DFT results

According to HISS, the (001) surface plane of tetragonal intermetallic Ta4Nb in I4/m, no. 87 (11.5 Å film) has a WF of 3.7 eV.